Simulation summary

HSE06 gives oxygen vacancy near the a-HfO2/a-Al2O3 interface (0.1 Å into the amorphous Al2O3 from interface 1, at a site bonded to 1 Al + 2 Hf) (remark: one site in one model; this method missed its lab check) an a_iso (27Al, atom with the most spin, q = +1) of 476.5 MHz.
HSE06 gives an As vacancy near the interface of pseudomorphic In0.5Al0.5As on In0.5Ga0.5As(001) (2.2 Å into the In0.5Al0.5As from interface 1, at a site bonded to 2 Al + 2 In) (remark: one site in one model; this method missed its lab check) an a_iso (27Al, atom with the most spin, q = -2) of 283.0 MHz.